First-principles data

1. interstitial Zn in PSG, P/Si = 0.125, q = +1, EF = Eg/2 above the VBM, average of the lowest-energy sites of all cells: r2SCAN+rVV10 on r2SCAN geometries (remark: not checked against measurements; the glass is a bond-switching model) formation energy with μ_Zn = E(bulk Zn) 1.51 eV, solution energy relative to an isolated Zn atom -0.17 eV
2. rhodium silicide (Pnma, no. 62), B interstitial defect (B_i), preferred site, B from B2H6 with H2 evolution: r2SCAN+rVV10 on rescaled r2SCAN geometries (remark: not checked against measurements) dissolution energy neglecting zero-point vibrations 1.44 eV, dissolution energy with r2SCAN zero-point correction 1.08 eV